Computed values

Q: What does r2SCAN on HSE06 geometries give for Mg on Al's site next to Zn on Al's site in alpha-Al2O3 [R-3c] (charge +1, spin 3/2, about C1 symmetry, nucleus: Al with 6 O at 1.83 to 1.99 Å, 6.6 Å from the atom with the most spin)?
A: The aluminum-27 nuclear quadrupole coupling eQV_zz/h is -2.45 MHz and the spin-up minus spin-down electron count in the atom's Voronoi cell is -0.006 electrons.